Simulation summary

PBEsol on HSE06 geometries predicts that the complex formed by a vacant gallium site and manganese incorporated on the gallium sublattice in hexagonal GaN (charge -3, spin 2, about Cs symmetry, nucleus: Ga with 4 N at 1.93 to 1.96 Å, 3.27 Å from the atom with the most spin, mean of 2 alike) (remark: may be spin-contaminated; the isotropic part lacks core polarization) has an isotropic hyperfine parameter a(⁶⁹Ga) of 14.0 MHz and a Ga-69 dipolar hyperfine constant A_dip (A∥ = A_iso + 2A_dip) of 0.73 MHz.